Calculated properties

- Cd(0001) on a Ti(0001) substrate: r2SCAN+rVV10 work of separation 2.68 J/m2, minimum atom–atom distance between film and substrate 3.00 angstrom, work function of Cd minus that of Ti -0.77 eV
- AlInN$_{2}$(100) [wurtzite (11-20)]/WSe$_{2}$(0001) heterostructure: r2SCAN+rVV10 with HSE06 band edges hole barrier from AlInN$_{2}$ into WSe$_{2}$ -0.43 eV, electron barrier from WSe$_{2}$ into AlInN$_{2}$ 0.67 eV
- Al$_{0.6875}$In$_{0.3125}$As/InP heterojunction (substrate: AlAs$_{0.625}$Sb$_{0.375}$(001)): HSE06 + SOC electron barrier from Al0.6875In0.3125As into InP -0.503 eV, hole barrier from Al0.6875In0.3125As into InP 0.122 eV, calculated band gap of Al0.6875In0.3125As 1.774 eV, calculated band gap of InP 1.393 eV
- amorphous SnO$_{2}$ on WS$_{2}$ monolayer: r2SCAN with hybrid band edges (remark: a learned potential made the glass; this method failed its lab check) conduction band offset (CBO, barrier for electrons) -2.174 eV, valence band offset (VBO, barrier for holes) 2.972 eV
- crystalline Nb$_{3}$AlN$_{4}$/amorphous HfO$_{2}$ stack, with 7 interfacial O atoms per nm²: DFT-r2SCAN (remark: a learned potential made the glass) Φ$_{m}$ of the separated electrode 5.969 eV
- HfC(100)/WO$_{3}$(001) Schottky contact: r2SCAN+rVV10 with HSE06 band edges (remark: this method failed a lab check: a barrier's change between two metals on one substrate) electron Schottky barrier -0.37 eV, hole Schottky barrier 2.04 eV
- epitaxial Pr$_{2}$O$_{3}$ on Si(111): r2SCAN with dielectric-dependent hybrid r2SCAN band edges (remark: this method failed its lab check; 4f levels left out) valence band offset (VBO, barrier for holes) 2.31 eV, IPE threshold 3.80 eV
- CaO(100) on a Ga$_{2}$AsP(001) [zincblende (100)] substrate: r2SCAN+rVV10 work of separation 0.91 J/m2, minimum atom–atom distance between film and substrate 1.94 angstrom, potential step due to the interface dipole -2.78 eV
- I4/mmm Ca4As2O(001) on P63/mmc BN(0001): r2SCAN+rVV10 with HSE06 band edges hole barrier from Ca$_{4}$As$_{2}$O into BN 3.34 eV, electron barrier from BN into Ca$_{4}$As$_{2}$O -0.32 eV
- Cr$_{2}$AlC(10$\bar{1}$0) on a SrBi$_{2}$Ta$_{2}$O$_{9}$(110) substrate: r2SCAN+rVV10 (remark: this method failed a lab check: work of separation) work of separation 1.35 J/m2
- Ag(100) on a Dy$_{2}$O$_{3}$(110) substrate: r2SCAN+rVV10 (remark: this method failed a lab check: work of separation) work of separation 0.91 J/m2
- SrSn$_{0.75}$Zr$_{0.25}$O$_{3}$/BaTiO$_{3}$ heterojunction (substrate: BaTiO$_{3}$(001)): a dielectric-dependent hybrid + SOC hole barrier from SrSn0.75Zr0.25O3 into BaTiO3 -0.991 eV, calculated band gap of SrSn0.75Zr0.25O3 5.575 eV, calculated band gap of BaTiO$_{3}$ 3.187 eV
- Ru(0001)–YVO$_{4}$(110) interface: r2SCAN+rVV10 equilibrium interfacial distance d$_{0}$ 1.83 angstrom
- PbZrO$_{3}$/LaScO$_{3}$ heterojunction (substrate: SrSnO$_{3}$(001)): a dielectric-dependent hybrid + SOC (remark: this method failed a lab check: barrier for electrons) electron barrier from PbZrO$_{3}$ into LaScO$_{3}$ 1.936 eV
- Mo$_{3}$Os–3C-SiC(100) interface: DFT-r2SCAN interface energy 2.24 J/m2
- P-6m2 MoP(10-10) on P63/mmc NiSb(10-10): r2SCAN+rVV10 work of separation 0.99 J/m2, minimum atom–atom distance between film and substrate 2.32 angstrom, work function of MoP minus that of NiSb 0.65 eV